Relaxed structures from a DFT study of S on Te's site at the perfect screw dislocation in ZnTe (F-43m)

They can include metastable forms and reference structures, such as a clean host or a free molecule. Learned potentials proposed many of the starting structures, and made any amorphous part.

The defect in the dipole's cell (STe287Zn288), relaxed in r2SCAN:
576
Lattice="22.9788 -21.1906 2.1604 22.2197 21.1906 -2.162 0 0 17.2967" pbc="T T T"
Zn 32.456 11.054 -1.021
Te 14.896 10.094 -0.877
Zn 14.912 7.444 -0.757
Te 29.936 10.224 -0.795
Zn 17.393 10.989 -0.709
Te 17.384 13.638 -0.719
Zn 27.399 14.601 -0.667
Te 19.935 6.58 -0.566
Te 27.441 6.681 -0.585
Te 22.417 10.142 -0.604
Zn 24.907 11.053 -0.629
Te 24.905 13.701 -0.582
Zn 19.878 14.522 -0.582
Zn 22.421 7.495 -0.53
Zn 19.96 3.933 -0.375
Zn 27.443 4.044 -0.412
Te 19.858 17.166 -0.44
Zn 22.334 18.084 -0.393
Te 24.982 3.106 -0.312
Te 22.213 20.726 -0.123
Zn 25.088 0.472 0.037
Te 22.633 -0.467 0.056
Te 30.064 -0.413 0.105
Zn 17.661 0.377 0.057
Te 15.217 -0.554 0.15
Zn 22.723 -3.111 0.34
Te 6.106 3.156 0.34
Te 27.769 -3.939 0.446
Zn 30.281 -3.081 0.543
Zn 38.749 3.826 0.507
Zn 15.241 -3.17 0.559
Zn 8.556 4.103 0.641
Te 8.597 6.726 0.764
Te 32.835 -7.48 0.862
Zn 35.682 0.412 0.85
Te 36.187 3.043 0.874
Zn 12.755 -6.667 0.965
Te 12.751 -4.036 0.969
Zn 33.738 7.499 1.001
Te 11.121 10.15 1.023
Zn 35.359 -6.667 1.149
Te 35.372 -4.028 1.122
Zn 11.13 7.5 1.127
Te 33.722 10.15 1.099
Te 10.232 -7.487 1.251
Te 31.204 6.724 1.345
Zn 13.638 10.988 1.253
Te 13.692 2.949 1.411
Zn 31.161 4.103 1.439
Te 16.167 6.537 1.445
Zn 28.672 11.097 1.392
Zn 16.138 14.496 1.446
Zn 7.668 -3.081 1.545
Zn 37.855 -3.143 1.539
Te 18.655 10.1 1.47
Te 26.177 10.194 1.524
Te 28.676 13.744 1.466
Zn 16.178 3.875 1.636
Te 23.691 6.631 1.644
Zn 18.659 7.449 1.568
Zn 26.175 7.549 1.579
Zn 21.148 11.004 1.552
Te 21.144 13.652 1.577
Zn 23.632 14.563 1.593
Te 5.156 -3.937 1.66
Te 23.607 17.211 1.744
Te 21.243 3.058 1.824
Te 28.716 3.157 1.762
Zn 23.714 3.988 1.826
Te 37.844 -0.533 2.018
Te 7.423 -0.412 1.969
Zn 40.29 0.404 2.046
Zn 2.454 0.469 2.063
Te 18.921 -0.511 2.244
Te 26.359 -0.425 2.23
Zn 13.824 0.318 2.208
Zn 21.375 0.423 2.186
Zn 28.798 0.543 2.216
Zn 24.07 -17.213 2.445
Zn 9.686 0.695 2.445
Te 21.595 -18.145 2.457
Te 23.998 -3.982 2.525
Zn 18.98 -3.152 2.536
Zn 4.833 4.039 2.515
Te 24.058 -14.567 2.632
Zn 26.485 -3.071 2.567
Te 40.079 3.011 2.606
Zn 19.021 -13.77 2.708
Zn 26.543 -13.646 2.695
Zn 21.524 -10.198 2.722
Te 21.529 -7.546 2.693
Zn 24.017 -6.633 2.679
Te 16.504 -4.064 2.712
Te 16.526 -14.686 2.848
Te 19.033 -11.114 2.799
Te 26.554 -10.999 2.752
Te 29.061 -7.444 2.809
Zn 16.515 -6.702 2.825
Te 31.592 -3.907 2.794
Te 9.869 3.256 2.833
Zn 29.05 -10.094 2.884
Zn 14.019 -10.207 3.029
Zn 31.577 -6.574 2.979
Te 14.014 -7.564 3.092
Te 34.332 -0.476 3.133
Zn 35.029 4.037 3.086
Zn 11.509 -3.087 3.163
Zn 34.132 -3.129 3.24
Te 34.987 6.661 3.152
Te 36.614 -7.56 3.348
Te 12.396 6.584 3.346
Zn 32.456 11.056 3.306
Te 11.65 -0.495 3.433
Te 14.896 10.089 3.448
Zn 8.97 -6.574 3.46
Zn 12.443 3.931 3.46
Zn 29.93 7.585 3.536
Te 29.938 10.223 3.529
Te 8.979 -3.916 3.633
Te 32.459 3.312 3.604
Zn 14.911 7.439 3.567
Zn 17.399 10.967 3.62
Te 17.396 13.61 3.618
Te 39.104 -4.057 3.712
Te 27.444 6.681 3.739
Te 22.417 10.142 3.717
Zn 24.907 11.054 3.694
Te 24.904 13.702 3.74
Zn 19.884 14.518 3.743
Zn 27.399 14.602 3.656
Te 19.934 6.581 3.755
Zn 22.421 7.495 3.793
Zn 3.871 -3.07 3.862
Zn 41.579 -3.15 3.896
Zn 32.274 0.768 3.915
Te 17.485 3.004 3.863
Zn 19.96 3.934 3.947
Zn 27.446 4.044 3.913
Te 19.865 17.163 3.884
Zn 22.341 18.082 3.933
Te 24.984 3.107 4.011
Te 41.512 -0.508 4.195
Te 3.724 -0.424 4.186
Zn 43.967 0.421 4.25
Zn 6.162 0.54 4.185
Te 22.247 20.724 4.219
Zn 36.581 0.334 4.321
Te 22.637 -0.465 4.376
Te 30.057 -0.405 4.441
Zn 17.661 0.378 4.381
Zn 25.093 0.472 4.354
Te 15.217 -0.553 4.474
Te 25.347 -18.086 4.582
Zn 20.335 -17.255 4.66
Te 20.248 -4.026 4.71
Zn 22.726 -3.108 4.661
Te 6.105 3.156 4.663
Te 20.31 -14.609 4.847
Zn 22.797 -13.696 4.807
Te 27.771 -3.931 4.772
Zn 38.776 3.887 4.84
Te 27.813 -14.512 4.858
Te 22.797 -11.048 4.881
Zn 25.287 -10.137 4.905
Te 25.29 -7.487 4.857
Zn 20.268 -6.672 4.852
Zn 27.785 -6.587 4.943
Zn 15.242 -3.169 4.883
Zn 30.286 -3.084 4.89
Zn 17.784 -10.22 4.978
Te 17.78 -7.576 4.975
Zn 8.556 4.101 4.964
Zn 15.3 -13.74 5.051
Zn 30.3 -13.607 5.061
Te 30.314 -10.967 5.071
Te 36.293 2.962 5.083
Te 8.597 6.724 5.088
Te 15.283 -11.093 5.16
Te 32.833 -7.485 5.189
Zn 32.833 -10.137 5.302
Zn 12.755 -6.665 5.289
Te 12.751 -4.034 5.293
Te 11.12 10.148 5.347
Zn 33.723 7.537 5.365
Te 33.719 10.177 5.44
Zn 35.355 -6.66 5.473
Te 35.351 -4.023 5.464
Zn 11.13 7.498 5.452
Te 10.232 -7.485 5.575
Zn 13.637 10.985 5.576
Te 13.69 2.948 5.736
Te 31.195 6.741 5.686
Zn 28.672 11.097 5.717
Zn 31.146 4.122 5.809
Te 16.166 6.535 5.77
Te 18.658 10.09 5.8
Te 26.177 10.194 5.847
Te 28.676 13.744 5.789
Zn 16.139 14.477 5.773
Zn 37.853 -3.173 5.873
Zn 7.668 -3.081 5.87
Zn 18.66 7.441 5.894
Zn 26.175 7.549 5.903
Zn 21.149 11 5.876
Te 21.148 13.647 5.902
Zn 23.634 14.561 5.918
Te 5.156 -3.936 5.984
Zn 16.177 3.873 5.96
Te 23.691 6.631 5.967
Te 21.243 3.059 6.146
Te 28.707 3.161 6.094
Zn 23.714 3.987 6.149
Te 23.61 17.209 6.071
Te 7.418 -0.412 6.294
Te 37.849 -0.571 6.395
Zn 40.283 0.377 6.401
Zn 2.48 0.472 6.394
Zn 13.822 0.318 6.532
Zn 21.377 0.424 6.507
Zn 28.784 0.546 6.55
Te 18.922 -0.51 6.567
Te 26.348 -0.425 6.555
Te 21.617 -18.134 6.783
Zn 24.087 -17.204 6.772
Te 23.996 -3.979 6.849
Zn 9.682 0.695 6.771
Zn 4.84 4.042 6.841
Zn 18.982 -3.151 6.86
Zn 26.481 -3.071 6.894
Te 40.089 3.001 6.924
Te 24.066 -14.56 6.957
Zn 19.046 -13.745 7.038
Zn 26.55 -13.643 7.02
Zn 21.532 -10.187 7.048
Te 21.531 -7.538 7.018
Zn 24.019 -6.629 7.005
Te 16.506 -4.062 7.037
Te 19.041 -11.095 7.125
Te 26.555 -10.997 7.076
Te 29.057 -7.447 7.134
Zn 16.518 -6.7 7.149
Te 31.586 -3.918 7.126
Te 16.551 -14.646 7.173
Zn 29.05 -10.095 7.209
Te 9.866 3.256 7.158
Zn 31.571 -6.578 7.305
Zn 14.024 -10.2 7.358
Te 14.016 -7.559 7.417
Te 34.264 -0.495 7.375
Zn 35.052 3.932 7.357
Te 35 6.586 7.448
Zn 11.509 -3.087 7.488
Zn 34.114 -3.09 7.61
Zn 32.454 11.062 7.648
Te 36.612 -7.563 7.67
Te 12.395 6.583 7.671
Zn 8.97 -6.576 7.786
Te 11.647 -0.495 7.758
Zn 12.441 3.93 7.785
Te 14.895 10.088 7.772
Te 32.469 3.263 7.925
Zn 14.91 7.439 7.892
Zn 29.922 7.595 7.873
Te 29.934 10.23 7.86
Zn 17.398 10.962 7.947
Te 17.398 13.603 7.947
Te 39.112 -4.08 8.036
Te 8.979 -3.917 7.958
Te 22.416 10.141 8.043
Zn 24.907 11.053 8.018
Zn 27.399 14.602 7.981
Te 19.934 6.579 8.083
Te 27.439 6.683 8.067
Zn 22.42 7.494 8.117
Te 24.905 13.701 8.065
Zn 19.885 14.511 8.068
Zn 41.583 -3.157 8.222
Zn 3.873 -3.07 8.188
Te 17.485 3.003 8.187
Zn 27.44 4.046 8.245
Te 19.871 17.153 8.206
Zn 32.276 0.704 8.297
Te 24.98 3.107 8.337
Zn 19.96 3.932 8.272
Zn 22.341 18.081 8.258
Te 41.535 -0.518 8.529
Te 3.727 -0.425 8.524
Zn 6.163 0.541 8.516
Zn 36.413 0.319 8.648
Zn 43.981 0.422 8.581
Te 22.231 20.721 8.563
Te 22.632 -0.466 8.701
Zn 17.661 0.376 8.704
Zn 25.088 0.472 8.682
Te 15.216 -0.554 8.798
Te 30.022 -0.413 8.775
Te 25.355 -18.083 8.91
Zn 20.342 -17.259 8.986
Te 20.246 -4.027 9.035
Zn 22.723 -3.109 8.987
Te 6.105 3.157 8.992
Zn 22.801 -13.696 9.133
Te 27.761 -3.937 9.098
Te 20.316 -14.611 9.174
Te 27.816 -14.509 9.184
Te 22.798 -11.048 9.206
Zn 25.288 -10.138 9.231
Te 25.288 -7.489 9.183
Zn 20.266 -6.673 9.179
Zn 15.242 -3.17 9.208
Zn 30.273 -3.083 9.213
Zn 38.783 3.865 9.156
Zn 17.781 -10.222 9.305
Te 17.777 -7.577 9.301
Zn 27.783 -6.59 9.269
Zn 8.555 4.103 9.291
Zn 15.295 -13.749 9.377
Zn 30.302 -13.605 9.386
Te 30.314 -10.967 9.396
Te 36.294 2.945 9.406
Te 8.596 6.726 9.414
Te 15.279 -11.101 9.486
Te 32.833 -7.487 9.512
Zn 32.833 -10.137 9.627
Zn 12.756 -6.665 9.617
Te 12.751 -4.034 9.619
Zn 33.744 7.482 9.675
Te 11.12 10.149 9.673
Zn 35.357 -6.663 9.799
Te 35.359 -4.034 9.793
Zn 11.129 7.5 9.777
Te 33.725 10.136 9.758
Te 10.231 -7.481 9.907
Zn 13.637 10.986 9.902
Te 31.201 6.728 10.006
Zn 28.668 11.101 10.045
Te 13.691 2.948 10.06
Zn 31.162 4.108 10.116
Te 16.166 6.536 10.094
Te 18.656 10.092 10.13
Te 28.674 13.746 10.116
Zn 16.137 14.479 10.098
Zn 37.863 -3.183 10.191
Zn 7.668 -3.081 10.195
Zn 18.66 7.443 10.221
Zn 26.17 7.55 10.23
Te 26.174 10.195 10.173
Zn 21.148 11 10.202
Te 21.146 13.647 10.23
Zn 23.633 14.559 10.243
Te 5.156 -3.937 10.309
Zn 16.177 3.873 10.284
Te 23.688 6.631 10.292
Te 28.713 3.16 10.417
Te 23.608 17.207 10.397
Te 21.24 3.057 10.472
Zn 23.71 3.987 10.475
Te 7.423 -0.412 10.62
Te 37.832 -0.584 10.654
Zn 40.266 0.357 10.714
Zn 2.465 0.47 10.728
Zn 21.373 0.422 10.833
Te 18.919 -0.512 10.892
Te 26.337 -0.426 10.885
Zn 13.824 0.318 10.857
Zn 28.769 0.546 10.88
Te 21.619 -18.135 11.112
Zn 24.088 -17.204 11.099
Zn 9.686 0.696 11.096
Te 23.993 -3.982 11.175
Zn 18.979 -3.153 11.185
Zn 26.478 -3.072 11.22
Zn 4.834 4.042 11.169
Te 24.069 -14.56 11.283
Zn 26.552 -13.642 11.345
Te 21.528 -7.541 11.344
Zn 24.017 -6.631 11.33
Te 40.076 2.987 11.254
Zn 19.041 -13.752 11.362
Te 19.039 -11.101 11.45
Te 26.557 -10.996 11.402
Zn 21.53 -10.191 11.373
Te 16.503 -4.066 11.362
Te 31.59 -3.912 11.444
Te 16.549 -14.661 11.495
Zn 29.052 -10.093 11.534
Te 29.061 -7.445 11.459
Zn 16.514 -6.704 11.475
Te 9.869 3.257 11.482
Zn 31.575 -6.57 11.627
Zn 14.019 -10.21 11.683
Te 14.014 -7.568 11.742
Zn 35.069 3.872 11.709
Zn 11.509 -3.087 11.813
Te 34.342 -0.5 11.795
Te 35.007 6.542 11.778
Zn 34.121 -3.091 11.932
Te 36.612 -7.564 11.996
Te 12.397 6.585 11.995
Zn 32.458 11.049 11.958
Zn 8.968 -6.572 12.114
Te 11.65 -0.495 12.083
Zn 12.443 3.932 12.109
Te 14.896 10.09 12.097
Te 32.47 3.247 12.241
Zn 14.912 7.441 12.216
Zn 29.924 7.589 12.189
Te 29.935 10.225 12.18
Te 8.979 -3.915 12.284
Zn 17.396 10.973 12.275
Zn 24.905 11.053 12.344
Te 17.393 13.617 12.277
Zn 27.397 14.602 12.307
Te 39.114 -4.083 12.354
Te 19.934 6.579 12.408
Te 27.439 6.682 12.389
Zn 22.42 7.494 12.443
Te 22.416 10.141 12.369
Te 24.904 13.701 12.391
Zn 19.882 14.52 12.393
Zn 41.577 -3.159 12.532
Zn 3.871 -3.072 12.513
Te 17.485 3.003 12.512
Te 19.855 17.161 12.536
Zn 32.306 0.687 12.623
Zn 19.959 3.932 12.598
Zn 27.438 4.045 12.563
Zn 22.329 18.075 12.583
Te 24.977 3.106 12.66
Te 3.73 -0.427 12.847
Zn 6.165 0.542 12.839
Te 41.472 -0.534 12.869
Zn 43.922 0.408 12.917
Te 22.23 20.717 12.871
Te 22.628 -0.468 13.028
Zn 17.661 0.376 13.03
Zn 25.081 0.472 13.01
Te 15.217 -0.555 13.123
Te 30.034 -0.412 13.091
Zn 36.579 0.165 13.071
Te 25.348 -18.085 13.241
Zn 20.326 -17.269 13.312
Zn 22.72 -3.111 13.313
Te 6.107 3.157 13.315
Te 20.243 -4.031 13.36
Te 27.766 -3.937 13.422
Te 20.311 -14.619 13.498
Te 27.815 -14.508 13.51
Zn 22.796 -13.701 13.457
Te 22.796 -11.052 13.531
Te 25.288 -7.49 13.507
Zn 20.263 -6.677 13.504
Zn 15.241 -3.171 13.533
Zn 30.279 -3.08 13.533
Zn 38.755 3.856 13.49
Zn 17.777 -10.231 13.631
Zn 25.286 -10.14 13.555
Te 17.775 -7.584 13.626
Zn 27.784 -6.59 13.592
Zn 8.557 4.105 13.614
Zn 15.291 -13.766 13.699
Zn 30.302 -13.601 13.712
Te 30.319 -10.961 13.721
Te 8.598 6.728 13.738
Te 15.277 -11.115 13.81
Te 32.849 -7.47 13.834
Te 36.305 2.855 13.762
Zn 12.754 -6.668 13.94
Te 12.751 -4.037 13.943
Zn 32.839 -10.123 13.95
Zn 33.742 7.485 13.981
Te 11.123 10.155 13.995
Zn 35.374 -6.631 14.123
Te 35.406 -4.001 14.105
Zn 11.132 7.504 14.1
Te 33.723 10.137 14.075
Te 10.232 -7.491 14.226
Zn 13.641 10.993 14.225
Te 31.201 6.725 14.322
Zn 37.894 -2.979 14.44
Te 13.692 2.949 14.384
Zn 31.152 4.106 14.417
Te 16.167 6.537 14.419
Zn 28.67 11.098 14.366
Te 28.675 13.744 14.439
Zn 16.123 14.55 14.405
Zn 7.668 -3.08 14.519
Zn 18.66 7.445 14.545
Te 18.657 10.095 14.453
Te 26.176 10.194 14.497
Zn 21.149 11.003 14.526
Te 5.156 -3.936 14.634
Zn 16.177 3.874 14.609
Te 23.69 6.631 14.617
Zn 26.173 7.55 14.553
Te 21.145 13.65 14.554
Zn 23.633 14.56 14.568
Te 28.707 3.156 14.735
Te 23.606 17.208 14.72
S 37.854 -0.709 14.771
Te 21.242 3.057 14.797
Zn 23.712 3.987 14.8
Te 7.423 -0.411 14.944
Zn 39.958 0.207 14.992
Zn 2.465 0.468 15.046
Te 18.919 -0.512 15.218
Te 26.342 -0.428 15.208
Zn 13.824 0.318 15.18
Zn 21.373 0.423 15.16
Zn 28.776 0.541 15.197
Te 21.592 -18.147 15.443
Zn 24.066 -17.213 15.428
Zn 9.686 0.697 15.42
Te 23.993 -3.984 15.499
Zn 18.978 -3.154 15.51
Zn 26.478 -3.074 15.541
Zn 4.834 4.04 15.49
Te 24.058 -14.567 15.609
Te 39.998 2.892 15.578
Zn 19.035 -13.764 15.687
Zn 26.543 -13.645 15.67
Te 26.556 -10.998 15.726
Zn 21.526 -10.197 15.698
Te 21.527 -7.546 15.668
Zn 24.016 -6.634 15.653
Te 16.503 -4.067 15.686
Te 16.542 -14.673 15.821
Te 19.036 -11.111 15.775
Te 29.068 -7.44 15.781
Zn 16.513 -6.706 15.799
Te 31.616 -3.896 15.763
Te 9.87 3.258 15.806
Zn 29.052 -10.09 15.857
Zn 31.584 -6.559 15.945
Zn 14.019 -10.214 16.004
Te 34.457 -0.45 16.031
Zn 35.035 3.888 15.986
Te 14.013 -7.571 16.065
Zn 11.509 -3.087 16.136
Te 34.996 6.555 16.089
Zn 34.156 -3.05 16.22
Te 36.617 -7.554 16.317
Te 12.397 6.587 16.318
Zn 8.969 -6.575 16.433
Te 11.649 -0.495 16.407
Zn 12.444 3.934 16.433
Te 32.452 3.233 16.541
Zn 29.927 7.588 16.507
Te 39.078 -3.997 16.647
Te 8.979 -3.917 16.606
Zn 3.87 -3.072 16.836
Zn 32.321 0.651 16.785
Te 17.485 3.003 16.836
Zn 41.564 -3.15 16.875
Te 41.437 -0.511 17.116
Te 3.727 -0.427 17.167
Zn 43.906 0.41 17.2
Zn 6.163 0.541 17.162
Te 25.348 -18.088 17.559
Zn 20.257 -17.326 17.64
Te 20.245 -4.03 17.684
Te 20.284 -14.66 17.823
Te 27.814 -14.511 17.832
Zn 22.771 -13.723 17.781
Te 25.287 -7.496 17.829
Zn 20.263 -6.677 17.827
Te 22.787 -11.069 17.854
Zn 25.278 -10.148 17.878
Te 17.775 -7.584 17.949
Zn 27.783 -6.594 17.912
Zn 15.286 -13.765 18.021
Zn 30.301 -13.604 18.034
Te 30.315 -10.965 18.044
Zn 17.775 -10.231 17.953
Te 15.275 -11.114 18.133
Zn 32.834 -10.133 18.274
